Computed values

Within r2SCAN on r2SCAN+rVV10 geometries, an F atom (in F4S, which has no bond to the surface; bonded to S; accepting an H bond from N; one of 2 alike) of reacted SF6 (split into F4S (with no bond to the surface) and 2 × F (on Si)) on Si(100)-(2×1):H,NH2 with one of each on every dimer and all NH2 along the same edge of the row (adsorbate coverage of 0.85 per nm²) (remark: other products may be lower) is found to have a ground-state partial charge on F from Bader analysis of -0.66 e, a Bader charge of F with the core hole (hole charge included) of 0.04 e and a Bader electrons gained by the adsorbate upon core-hole creation (overestimates the charge transfer) of 0.19.

Within DFT (PBEsol), a single Fe adatom on α-cristobalite SiO2(101) with 4.9 single silanols per nm² (before reaction with the surface) (remark: the same calculation in r2SCAN+rVV10 missed its lab check) is found to have an adsorption energy relative to the isolated gas-phase atom (positive = exothermic) of 0.77 eV.

an additional O atom in a-Ta36Si14N50 (in one cell, at the most stable site, with nearby atoms Si 1.66, Ta 2.09, Ta 2.40 Å away, without zero-point energy) was studied in r2SCAN meta-GGA (remark: not checked against measurements; a most stable site has a host atom moved to another place, and a lower one may have been missed; a learned potential made the glass), where its dissolution energy per atom from gaseous triplet O2 at the most stable site equals -4.14 eV.

the reaction CH2NH* → CH2N* + H* on Al/Cu-terminated η2-CuAl(001) (axes b < c < a) was studied in harmonic transition-state theory on rev-vdW-DF2 (remark: this method missed its lab check on barriers), where its log10 of the rate constant of the forward reaction in s⁻¹ at 200 °C equals -3.1, its log10 of the rate constant of the forward reaction in s⁻¹ at 300 °C equals 0.1, its log10 of the rate constant of the forward reaction in s⁻¹ at 400 °C equals 2.4, its 300 °C reverse rate constant per site at unit coverages, log10(k/s⁻¹) equals 3.0 and its log10 of the reactive sticking probability at 300 °C equals -0.1.

A Ga atom (with a share of the trapped electrons; neighbours O at 1.87, 1.91 and 1.94 Å; nearest metal Ga at 2.47 Å; 1.45 Å from the defect) at an O vacancy (charge 0; the missing O was bonded to 3 Ga; nearest metals Ga at 1.4 Å, Ga at 1.7 Å, Ga at 2.1 Å, Ga at 3.1 Å and Ga at 3.6 Å) in amorphous In-Ga-O with In:Ga = 1:5 was studied in LAK ΔSCF on r2SCAN geometries (remark: not checked against measurements; a learned potential made the glass), where its E_B(Ga 2p) − ⟨E_B(Ga 2p, defect-free film)⟩ equals -0.06 eV.

Ru(10-15) precovered with 11.8 O/nm², with cyclo[CH2CHCHCHCHCH] adsorbed (periodic surface cell of 1.35 square nanometres) was studied in optB88-vdW//rev-vdW-DF2 (remark: the same calculation in rev-vdW-DF2 missed its lab check on clean surfaces; an adsorbed state may be short-lived; the search may have missed a lower arrangement of the layer), where its formation energy relative to CH4(g) and H2(g) equals 5.70 eV and its adsorption energy penalty vs. the clean surface (positive = weaker binding) equals 1.91 eV.

The reaction O-AlMeCl* + H2O → O-AlCl(OH)* + CH4 (co-reactant's ligand exchange; following O-H* + AlMe2Cl → O-AlMeCl* + CH4; the grafted Al is bonded to one O and one OH of the surface) on a-InGaZnO4 surface, OH coverage 6.9 nm⁻² (1.16 nm² simulation cell) was studied in RPBE//r2SCAN+rVV10 (remark: r2SCAN+rVV10 missed its lab check on barriers; a higher saddle may lie on the way; one patch of a glass that a learned potential made; other bonds change too; the barrier may be largely the molecule's release from another site), where its kinetic barrier, largest minimum-to-TS energy rise equals 1.20 eV, its ΔE_TS with reactants at infinite separation as reference equals 0.93 eV and its reverse barrier (largest rise from a minimum to a saddle) equals 2.06 eV.

Within r2SCAN-D4/SMD//B3LYP-D4, the aqueous oxidation of the Si-Si bond of SiF3-SiH2OH (a cluster model of silicon) by H2O2 (3 further explicit waters, etchant at 1 mol/L, multistep oxidation) (remark: this method missed its lab check; the change with temperature is unreliable) is found to have a log10 of the per-bond transition state theory rate in s⁻¹ at 80 °C in 1 M etchant of 7.7.

Within r2SCAN on r2SCAN+rVV10 geometries, a C atom (bonded to H, 2 C and Ru; one of 4 alike) of intact adsorbed tricarbonyl(1,3-cyclohexadiene)ruthenium on Mo(110), with half a layer of O in threefold hollows (2×1) (coverage 0.89 per nm²) (remark: a bond of the surface opens) is found to have a ground-state partial charge on C from Bader analysis of -0.09 e and a range (max − min) of C 1s shifts over like atoms in the initial-state approximation of 0.10 eV.

wurtzite GaN alloyed with Zn and Sn at 4.17% and 4.17% of the cation sites, respectively (zero stress, single Ga44Zn2Sn2N48 SQS, homogeneous polarization switching via the nonpolar h-BN-like phase) was studied in DFT-LDA (remark: the same calculation in r2SCAN+rVV10 missed its lab check; real films switch at far lower fields), where its ideal coercive field from the steepest point of the switching energy profile, forward equals 38.7 MV/cm and its intrinsic switching field from the maximum slope of the energy path, backward equals 38.6 MV/cm.

Os on Ni's site in Ni2Si (Pnma) (the lowest of the inequivalent sites) was studied in RPBE on r2SCAN geometries (remark: not checked against measurements), where its solution energy of Os relative to bulk Os and bulk Ni equals 0.67 eV.

The point defect Pb_{Si} in beta-Si3N4 (neutral charge state) was studied in r2SCAN meta-GGA, where its off-center displacement of Pb equals 0.11 Å.